Formula; Space group; Theory; Result
cubic Sr8Rh5; Pm-3m, no. 221; r2SCAN; "absorptive part of the interband relative permittivity at 0.5 eV 23; absorptive part of the interband relative permittivity at 0.75 eV 17; absorptive part of the interband relative permittivity at 1 eV 13; absorptive part of the interband relative permittivity at 1.25 eV 18; absorptive part of the interband relative permittivity at 1.5 eV 25; absorptive part of the interband relative permittivity at 2 eV 11"
orthorhombic Mg5Pd6P; Cmmm, no. 65; r2SCAN; "4d orbital population per Pd atom (occupied states) 9.6; occupied Pd 4d band center relative to the Fermi level -3.33 eV; 3p orbital population per P atom (occupied states) 3.9; occupied P 3p band center relative to the Fermi level -4.48 eV"
tetragonal Fr2KZrOF5; I4mm, no. 107; r2SCAN; "mean Bader basin volume V_Bader of Fr 38.7 Å³; mean Bader basin volume V_Bader of K 18.8 Å³; mean Bader basin volume V_Bader of Zr 10.2 Å³; mean Bader basin volume V_Bader of O 18.6 Å³; mean Bader basin volume V_Bader of F 16.3 Å³"
tetragonal CrPd2Au; P4/mmm, no. 123; r2SCAN; formation energy -0.19 eV atom⁻¹